Calculated properties

Task: estimate the r²SCAN result for Co-for-Al substitution at the Σ7 (321)[1̄11] STGB of CsCl-type RuAl (replacing the least crowded aluminum atom, one solute atom for every 1.00 nm²) (remark: not checked against measurements).
Answer: E_seg vs. substitutional solute in bulk RuAl (E_seg < 0: segregation favored) 0.09 eV

Q: What does r²SCAN give for Ti substituting for Ru at the RuAl(110)/N-terminated TiN(111) coincidence interface (solute on an Ru site, 0.6 Å from the interface, 1.64 nm²/solute, 13:21 matched surface cells, rotated 11.3°, TiN strained by 1.7%/-1.2%) (remark: not checked against measurements; an idealized interface, with no sites tried inside the TiN)?
A: The E_seg vs. substitutional solute in bulk RuAl (E_seg < 0: segregation favored) is -2.50 eV.